| Compound | Space group | Theory | Calculated band gap [eV] |
|---|---|---|---|
| In$_{3}$GaSbAs$_{3}$ | Pm | PBEsol | 0.00 |